First-principles data

crystal, system, method, Ge-O distance at the transition state (a bond that the reaction forms) [Å], Ge-H distance at the transition state (a bond that the reaction forms) [Å], scissile O–H bond length in the transition structure [Å], scissile Ge–Ge bond length in the transition-state geometry [Å], lower bound on the imaginary frequency of the transition state [cm-1]
"Ge(111), with one H on each top Ge atom", "etch step (*Ge)2GeF2 + H2O(g) → (*Ge)GeF2(OH) + *GeH (H2O breaking the Ge-Ge back bond; once the site has reacted with 1 HF), 1.25 nm² cell", r2SCAN+rVV10, 1.90, 1.80, 1.20, 3.57, 716